Simulation summary

DFT (r2SCAN) predicts that the (100) surface of GeSi10N12 (I-43m) has an ionization energy of 6.08 eV. r²SCAN+rVV10 predicts that the (001) surface of KIn3Cl4 (P21/m) has an ionization energy of 5.45 eV. DFT (r2SCAN) gives the (0001) surface of LiLa2VO6 (R-3) an ionization energy of 4.85 eV. r²SCAN+rVV10 gives the (0001) surface plane of ThNH (R-3m, No. 166) an ionization energy of 4.36 eV. r²SCAN+D4 gives the (0001) surface of TiNF (R-3m) an ionization energy of 7.50 eV. DFT (r2SCAN) gives the (0 0 1) surface plane of orthorhombic Ca2Si (Pnma, No. 62) an ionization energy of 2.67 eV. DFT (r2SCAN) predicts that the (0001) surface plane of NaNbO2 (P6_3/mmc, No. 194) has an ionization energy of 2.73 eV. DFT (r2SCAN) gives the (0 0 1) surface plane of SrSnWO5 (Pnma, No. 62) an ionization energy of 5.20 eV. r²SCAN+rVV10 predicts that the (0001) surface plane of TlScS2 (P-3m1, No. 164) has an ionization energy of 4.36 eV. r²SCAN+rVV10 gives the (11-20) surface plane of KGeSiH (P3m1, No. 156) an ionization energy of 3.82 eV. DFT (r2SCAN) predicts that the (01-12) surface plane of delafossite CuAlO2 (R-3m, No. 166) has an ionization energy of 4.76 eV. rev-vdW-DF2 predicts that the (1 0 0) surface plane of SrSI (P2_1/c, No. 14) has an ionization energy of 6.24 eV.